Calculated properties

compound; space group; system; method; result
RhTa3Zr5; Imm2; -; hybrid DFT (HSE06); "near-Fermi-level density of states (DOS, window half-width ≈ 0.4 eV) 1.027 states/eV per atom; ΔH_mix relative to Zr8Rh (I4/mmm) and Ta8Rh (I4/mmm) 114.0 meV/atom"
Cu2TiHfGe4; P4mm; -; HISS; near-Fermi-level density of states (DOS, window half-width ≈ 0.4 eV) 0.321 states/eV per atom
Au6Zn8Sn; R-3; -; DFT (LDA); near-Fermi-level density of states (DOS, window half-width ≈ 0.4 eV) 0.256 states/eV per atom
In2Sb2Se3Te3; P1; Bi atom occupying a Te lattice site (Bi_Te) (site 3 of 3), sublattice concentration 1/9; DFT (r2SCAN); near-Fermi-level density of states (DOS, window half-width ≈ 0.4 eV) 0.260 states/eV per atom
La2Pd4InAl3; C222; neutral In-on-La antisite, 30-atom cell; hybrid DFT (HSE06); near-Fermi-level density of states (DOS, window half-width ≈ 0.4 eV) 0.469 states/eV per atom
Ni4Ti5P4; P-1; Pt atom occupying a Ni lattice site (Pt_Ni), sublattice concentration 1/8; DFT (r2SCAN); near-Fermi-level density of states (DOS, window half-width ≈ 0.4 eV) 0.636 states/eV per atom
AlBa3O5; I4/mcm; -; optB86b-vdW; near-Fermi-level density of states (DOS, window half-width ≈ 0.4 eV) 0.844 states/eV per atom
Ni6ScSi6; P6/mmm; Pt atom occupying a Ni lattice site (Pt_Ni), 16.7% Pt substitution; rSCAN; near-Fermi-level density of states (DOS, window half-width ≈ 0.4 eV) 0.428 states/eV per atom